Simulation summary

DFT (r2SCAN) run on initially bare amorphous HfO2, then modified (O replaced by 2 Br: 0.8 per nm²), recoil ejection of Hf from the surface, kick along the outward normal to the Hf atom, which has 5 Hf-O and 1 Hf-Br bonds to the surface and lies 1.65 Å below the highest atom, 1.19 nm² cell at 0 K (remark: a learned potential made the glass) finished: ⟨d(Hf-O)⟩ to the surface before the kick = 2.10 angstrom, Hf–Br internuclear separation for the bond holding it to the surface before the recoil is applied = 2.70 angstrom, atoms-in-molecules (AIM) charge on the kicked Hf before the impulse = 2.53 e, pre-recoil average Bader net charge of the bromine atoms bonded to it = -0.64 e, pre-recoil average Bader net charge of the oxygen atoms bonded to it = -1.27 e